DFT results

With r2SCAN with a full core hole, we obtain for an O atom (neighbours Zn at 1.96 Å (which has 4 O), In at 2.10 Å (6 O), Zn at 2.14 Å (4 O), In at 2.20 Å (6 O)) in amorphous InGaZnO4 cooled from the melt at 270 K/ps (undefected host, quenched structure no. 6, broadening width 1 eV, energies corrected to reproduce the experimental peak in ZnO) (remark: not checked against measurements; a learned potential made the glass) an O K-edge XANES peak height (absolute cross section, peak 1 of 2) of 0.98 Mb and an oxygen K-edge photoabsorption cross section at peak 2 of 2 of 1.01 Mb.